DFT results

[HSE06 hybrid DFT] m-hafnium dioxide, pair made of F in an interstitial position and Hf-site Nb, in its lowest form at each charge (remark: the supercell may bias an open shell's anisotropy; not checked against measurements): lowest eigenvalue of the elastic dipole tensor in charge state -1, with the Fermi level at the VBM (positive for lattice expansion) = -0.6 eV, intermediate principal double-force moment of the defect (elastic dipole, positive = expansive), charge -1, Fermi level at the top of the valence band = 1.5 eV, maximum eigenvalue of the elastic dipole tensor P_ij for q = -1 and E_F = E_VBM (positive = expansive) = 3.3 eV
[r2SCAN meta-GGA] 4H-carborundum, pair made of Si-site Ti and C-site S, in its lowest form at each charge (remark: not checked against measurements): algebraically smallest eigenvalue of P_ij, the elastic dipole tensor, in the 0 charge state (positive if the crystal expands) = 14.3 eV, second-largest principal component of the elastic dipole tensor for charge state 0 (positive if the defect expands the lattice) = 25.8 eV, highest principal component of the elastic dipole tensor, P_max (charge state 0, positive for expansion of the host) = 25.8 eV